{"formula": "MnMgSe2", "sg": "R3m, rhombohedral", "xc": "r2SCAN+rVV10", "effective mass of holes in the a–b plane [m₀]": 0.82, "effective mass of holes in the c direction [m₀]": 44}
{"formula": "Ra2AuInO4", "sg": "P4/mmm", "xc": "r²SCAN", "effective mass of holes in the a–b plane [m₀]": 2.1, "effective mass of holes in the c direction [m₀]": 15}
{"formula": "BeTe", "sg": "P-3m1, trigonal", "xc": "r2SCAN+rVV10", "effective mass of holes in the a–b plane [m₀]": 0.48, "effective mass of holes in the c direction [m₀]": 2.6}
{"formula": "Bi(SH)S", "sg": "Pnma", "xc": "r2SCAN+rVV10", "m*h,b [m₀]": 0.47, "effective mass of holes in the c direction [m₀]": 0.99, "mh* (∥ a) [m₀]": 2.0}
{"formula": "CoSrLiF6", "sg": "P21/c, monoclinic", "xc": "r2SCAN+U", "m*h,b [m₀]": 41}
{"formula": "CrIn2F6", "sg": "P-1, triclinic", "xc": "r2SCAN+U", "hole effective mass at 8° from [1−11] [m₀]": 3.8, "hole effective mass at 15° from [111] [m₀]": 32, "hole effective mass at 16° from [1−1−1] [m₀]": 45}
{"formula": "Cd2ZnTeO6", "sg": "R3", "xc": "r²SCAN", "effective mass of holes in the a–b plane [m₀]": 2.3, "effective mass of holes in the c direction [m₀]": 4.0}
{"formula": "Sr2NiMoO6", "sg": "P21/c", "xc": "r2SCAN+U", "hole effective mass at 16° from the c* axis [m₀]": 2.3, "m*h,b [m₀]": 5.7, "effective mass of holes at 16° to the a-axis [m₀]": 6.3}
{"formula": "SrHfWO6", "sg": "P-31c", "xc": "r²SCAN", "effective mass of holes in the a–b plane [m₀]": 3.8, "effective mass of holes in the c direction [m₀]": 3.1}
{"formula": "C18H21O6P", "sg": "P1, triclinic", "xc": "r2SCAN+rVV10", "hole effective mass at 16° from [1−11] [m₀]": 25, "mh* along [11−1] [m₀]": 34}
{"formula": "Sm2SiAt2", "sg": "R-3m, rhombohedral", "xc": "r2SCAN+rVV10", "effective mass of holes in the a–b plane [m₀]": 0.51, "effective mass of holes in the c direction [m₀]": 3.8}
{"formula": "Li2CuInF8", "sg": "Cmmm", "xc": "r²SCAN", "mh* (∥ a) [m₀]": 3.8}